DFT results

compound & space group & system & method & total spin magnetic moment of the cell [μ_B] & maximum spin magnetic moment on a single atom [μ_B] \\
\hline
C2A & Fmmm, no. 69 & substitutional Ge on the Al site (Ge$_\text{Al}$) (4-fold site), site fraction 1/8 & r²SCAN+rVV10 & 1 & 0.183 \\